Calculated properties

(110)-oriented cubic intermetallic MnNiSn surface (space group F-43m), 4.1 Å thick layer by SevenNet-0 (machine-learned potential) -> surface energy 1.14 J/m²
C3Si2Ti5 MAX phase, Ta-on-Ti substitution (site 1 of 3), 1 out of 20 by DFT (PBEsol) -> density of states within about 0.4 eV of the Fermi level 0.337 states/eV per atom
orthorhombic AsIn6P5 (space group Pmm2), Zn-on-In substitution (site 4 of 4), 1 out of 12 by PET-OMat-S (machine-learned potential) -> substitution energy 0.37 eV
In2Ga4Te5Se (space group Cm) by HISS -> mean electron mass 0.21 electron masses
(100)-oriented orthorhombic intermetallic ScNiSn surface (space group Pnma), 9.9 Å thick layer by HSE12 (remark: doubtful: it includes the strain energy of another functional's geometry) -> surface energy 1.73 J/m²
(001)-oriented orthorhombic scandium zirconium nitride Sc2ZrN3 surface (space group Immm), 4.8 Å thick layer by DFT (PBEsol) -> surface energy 2.95 J/m²
InSiTe3 (space group P-31m), Co substituting for In, 1 in 6 by r2SCAN+rVV10 -> lattice constant a 7.011 Å, lattice constant c 7.249 Å, mean distance from the doped site to its 6 nearest neighbours 2.667 Å, change in volume per atom -2.114 %
LaCrAs2 (space group R-3m), (11-20) surface, 6.0 Å film by PBEsol+DMFT -> largest lasting moment of a d shell in the paramagnet 3.964 μB, largest instantaneous moment of a d shell 4.110 μB